DFT results

formula  system  theory  remark  result
SiHBr₂ surface species on an MoSi₂(112) slab (tetragonal, Si-terminated)  -  r²SCAN+rVV10//rev-vdW-DF2  the same calculation in rev-vdW-DF2 missed its lab check  formation energy (against HBr(g), SiH4(g) and H2(g)) -2.80 eV
NH₂ adsorbed on the Ir(111) surface with 1.2 preadsorbed EtCp ligands per nm²  A = 1.61 nm²  rev-vdW-DF2  this method missed its lab check on clean surfaces  formation energy (against NH3(g) and H2(g)) -0.29 eV
adsorbed CHC(O)NC on Ru(101̄5)  -  optB88-vdW//rev-vdW-DF2  the same calculation in rev-vdW-DF2 missed its lab check  formation energy (against CH4(g), NH3(g), H2O(g) and H2(g)) 3.88 eV
CH₃CH(CH₃)NC(CH₃)NC(CH)CH₃ on the mixed aluminum/nickel-terminated NiAl (110) surface  -  optB88-vdW//rev-vdW-DF2  the same calculation in rev-vdW-DF2 missed its lab check  formation energy (against CH4(g), NH3(g) and H2(g)) 6.34 eV
CH₂CH₂OH(ads) on F-precovered Mo(110) with an F areal density of 10.7 × 10^14 cm⁻²  A = 1.12 nm²  RPBE//rev-vdW-DF2  the same calculation in rev-vdW-DF2 missed its lab check on clean surfaces; the layer has a lower arrangement that the search missed  formation energy (against CH4(g), H2O(g) and H2(g)) 2.19 eV; change in adsorption energy from the clean surface (positive if weaker) 0.00 eV
interstitial H near the interface of Al2O3 on Si(001)  0.2 Å into the Si from interface 2, the lower (001) face of Si against Al2O3, bonded to 1 O at charge +1, bonded to 1 Si at charge -1, Fermi level at the VBM of Si, against H2 molecules  r²SCAN  one site in one model; not checked against measurements  formation energy (charge +1) 0.56 eV; formation energy (charge 0) 1.12 eV; formation energy (charge -1) 1.32 eV
a-InGaZnO (In:Ga:Zn = 1:1:4) with one O atom replaced by N  O site originally coordinated by two Ga (1.84, 1.88 Å) and two Zn (2.02, 2.25 Å), Fermi level at the CBM, relative to ½N₂ and ½O₂  r²SCAN  a learned potential made the glass; not checked against measurements, and a related check on crystals missed; one site in one model  formation energy (charge +1) 4.93 eV
CH₃NHCH₂CH on the mixed nickel/silicon-terminated NiSi (111) surface  -  r²SCAN+rVV10//rev-vdW-DF2  the same calculation in rev-vdW-DF2 missed its lab check  formation energy (against CH4(g), NH3(g) and H2(g)) 1.43 eV
an interstitial O2 molecule in amorphous InGaZnO4 of low density (4.75 g/cm³)  at a site beside a void where it rests at charge 0 as a triplet O2 molecule, with O bonded to no metal, and O bonded to Zn at 2.45 Å, Fermi level at the conduction band minimum, against O2 gas  HSE06  a learned potential made the glass; not checked against measurements, and a related check on crystals missed; without dispersion; one site in one model; includes a lasting rearrangement of the glass  formation energy (charge -1) -0.62 eV; formation energy (charge -2) -0.59 eV
Hf/N-terminated HfN(100) with adsorbed cyclo-CH₂CH₂CHCHCH  -  RPBE//rev-vdW-DF2  the same calculation in rev-vdW-DF2 missed its lab check; the program warned about an electronic state  formation energy (against CH4(g) and H2(g)) 5.53 eV
CoF adsorbed on Si-terminated CoSi2(111)  -  r²SCAN+rVV10//rev-vdW-DF2  the same calculation in rev-vdW-DF2 missed its lab check; some starts fell apart, so it may be short-lived  formation energy (against Co(s), HF(g) and H2(g)) -0.62 eV
adsorbed CH₃C(C)NC(CH₃)NC(CH₂)CH₂ on Cu(111)  -  r²SCAN+rVV10//rev-vdW-DF2  the same calculation in rev-vdW-DF2 missed its lab check  formation energy (against CH4(g), NH3(g) and H2(g)) 11.13 eV
TiBr adsorbed on Si-terminated TiSi(210) (axes b < c < a)  -  optB88-vdW//rev-vdW-DF2  the same calculation in rev-vdW-DF2 missed its lab check  formation energy (against Ti(s), HBr(g) and H2(g)) -1.55 eV
a-InGaZnO (In:Ga:Zn = 2:3:1) with one O atom replaced by F  averaged over 3 defect sites whose anion is coordinated to 2 In and 1 Ga, electron chemical potential at the CBM, atomic reservoirs ½F₂ and ½O₂  HSE06  a learned potential made the glass; not checked against measurements  formation energy (charge +1) -0.72 eV
interface-adjacent H interstitial in the Al₂O₃/GaN(0001) heterostructure  0.8 Å into the GaN from interface 2, the N face, (000-1), of GaN against Al2O3, bonded to 1 N at charge +1, bonded to 3 Al at charge -1, Fermi level at the VBM of GaN, against H2 molecules  r²SCAN  one site in one model; not checked against measurements  formation energy (charge +1) -1.33 eV
N on O's site in amorphous In-Ga oxide (In:Ga = 1:1)  at an O site originally bonded to Ga at 1.90 Å, Ga at 1.92 Å, In at 2.24 Å, Fermi level at the conduction band minimum, against ½N2 and ½O2  HSE06  a learned potential made the glass; not checked against measurements, and a related check on crystals missed; a single hole may be bound too weakly; one site in one model; may include the glass's own relaxation  formation energy (charge 0) 4.32 eV
near-interface oxygen vacancy at SiO₂/4H-SiC(112̄0)  2.0 Å into the amorphous SiO2 from interface 1, at a site bonded to 2 Si, Fermi level at the VBM of 4H-SiC, against O2 molecules  r²SCAN  one site in one model; not checked against measurements  formation energy (charge +2) 6.37 eV; formation energy (charge +1) 5.95 eV; formation energy (charge 0) 5.64 eV
H_i in a-In-Ga-O (In:Ga = 3:1)  site mean, E_F set to the CBM, μ = ½E(H₂)  HSE06 (relaxed in HSE06)  a learned potential made the glass; not checked against measurements; some of its traps are shallow in r2SCAN, and may ionise in a larger cell  formation energy (charge -1) 0.94 eV; formation energy (charge -1, counting only the hydride at -1) 1.52 eV
fluorine incorporated in place of oxygen in the amorphous In₂O₃ network  O site, originally CN = 3 with r(O–In) = 2.09, 2.10, 2.17 Å, E_C − E_F = 0, w.r.t. ½F₂ and ½O₂  DD-PBE0  a learned potential made the glass; not checked against measurements; one site in one model  formation energy (charge +1) -1.42 eV; formation energy (charge -1) 0.51 eV
SiC adsorbed on Si-terminated NiSi2(111)  -  rev-vdW-DF2  this method missed its lab check  formation energy (against CH4(g), SiH4(g) and H2(g)) 2.84 eV
Cu(P(CH3)3) adsorbed on Al-terminated θ-CuAl2(001) precovered with 10.9 Al per nm²  A = 1.46 nm²  optB88-vdW//rev-vdW-DF2  the same calculation in rev-vdW-DF2 missed its lab check on clean surfaces  formation energy (against Cu(s), CH4(g), PH3(g) and H2(g)) -0.38 eV; change in adsorption energy from the clean surface (positive if weaker) -0.41 eV
TaCp adsorbed on Si-terminated TaSi2(10-12)  -  optB88-vdW//rev-vdW-DF2  the same calculation in rev-vdW-DF2 missed its lab check  formation energy (against Ta(s), CH4(g) and H2(g)) 3.64 eV
O-vacancy defect near the interface of an amorphous HfO₂ film on amorphous InGaZn₄O₇  a-InGaZn₄O₇ side, 2.7 Å from interface 1, local coordination 1 Ga + 3 Zn, Fermi level at the valence band maximum of a-InGaZn₄O₇, O₂ molecule reference  HISS  one site in one model; includes a wider rearrangement of the stack; not converged with the cell's size; a lower structure may be missing; not checked against measurements  formation energy (charge +2) -2.61 eV
Co(tmeda)Cl adsorbed on Co/Si-terminated CoSi(100) precovered with 15.4 Si per nm²  1.56 nm² cell, tmeda: tetramethylethylenediamine  r²SCAN+rVV10//rev-vdW-DF2  the same calculation in rev-vdW-DF2 missed its lab check on clean surfaces; the surface itself rearranges; an adsorbed state may be short-lived; the layer is metastable; the slab's lower magnetic state isn't used  formation energy (against Co(s), CH4(g), NH3(g), HCl(g) and H2(g)) 4.03 eV
atomic H adsorbed on Rh(111) precovered with 2.5 (EtCp) per nm²  1.57 nm² cell  rev-vdW-DF2  this method missed its lab check on clean surfaces  formation energy (against H2(g)) -0.41 eV
CH₃CH₂CH on the mixed aluminum/scandium-terminated Al₃Sc (111) surface  -  rev-vdW-DF2  this method missed its lab check  formation energy (against CH4(g) and H2(g)) 1.55 eV
CH3NCH adsorbed on N-terminated ε-TaN(10-11)  -  r²SCAN+rVV10//rev-vdW-DF2  the same calculation in rev-vdW-DF2 missed its lab check  formation energy (against CH4(g), NH3(g) and H2(g)) 0.17 eV
a-InGaZnO (In:Ga:Zn = 2:1:1) with one O atom replaced by F  original site bonds O–Ga 1.79 Å, O–Zn 1.93 Å, O–In 2.08 Å, E_F = E_CBM, chemical potentials from ½F₂ and ½O₂  r²SCAN  a learned potential made the glass; not checked against measurements; one site in one model  formation energy (charge +1) -1.24 eV
V_Si near the fully strained Si₀.₇₅Ge₀.₂₅/Si(001) heterointerface  7.5 Å into the Si from interface 1, at a site bonded to 4 Si, Fermi level at the VBM of Si0.75Ge0.25, against Si  r²SCAN  one site in one model; not checked against measurements  formation energy (charge +2) 4.44 eV; formation energy (charge +1) 4.18 eV; formation energy (charge 0) 4.01 eV; formation energy (charge -1) 4.28 eV; formation energy (charge -2) 4.69 eV
H interstitial near the amorphous HfO₂/amorphous InGa₃Zn₂O₈ interface  on the a-HfO₂ side, 6.0 Å from interface 2, bonds: 1 O at charge +1, 2 Hf at charge -1, Fermi level at the valence band maximum of a-InGa₃Zn₂O₈, chemical potential from H₂ molecules  HISS  one site in one model; not checked against measurements  formation energy (charge 0) 2.38 eV; formation energy (charge -1) 4.57 eV
adsorbed Mo(NH₂)(HF) on β-phase Mo₂N(001) with a mixed Mo–N termination  -  r²SCAN+rVV10//rev-vdW-DF2  the same calculation in rev-vdW-DF2 missed its lab check; some starts fell apart, so it may be short-lived  formation energy (against Mo(s), HF(g), NH3(g) and H2(g)) -0.13 eV
missing O atom near the interface of amorphous SiO₂ with amorphous InGaZnO₄, atomistic model 2  d = 3.4 Å from interface 2 into a-InGaZnO₄, first shell 1 Ga / 1 In / 1 Zn, E_F = E_V (a-InGaZnO₄), μ ref. O₂ molecule  HSE06  one site in one model; includes a wider rearrangement of the stack; a lower structure may be missing; not checked against measurements  formation energy (charge +2) -0.50 eV